Simulation summary

crystal	symmetry	theory	result
tetragonal CrWSi4	P4/mmm, #123	r2SCAN	D(EF) 0.061 per eV per atom
tetragonal Pd2YP2	I4/mmm, #139	r2SCAN	Y 4d orbital occupancy per atom 2.1; EF-referenced center of mass of the occupied Y 4d partial DOS -3.43 eV; Pd 4d orbital occupancy per atom 9.3; EF-referenced center of mass of the occupied Pd 4d partial DOS -3.96 eV; P 3p orbital occupancy per atom 3.6; EF-referenced center of mass of the occupied P 3p partial DOS -5.17 eV
monoclinic W4Nb2Ta3	C2/m, #12	r2SCAN	mean Ta Bader volume 15.8 Å3; mean Nb Bader volume 15.7 Å3; mean W Bader volume 18.4 Å3
tetragonal AuRb5PoO2	P4/mmm, #123	r2SCAN+rVV10	calculated bandgap 1.19 eV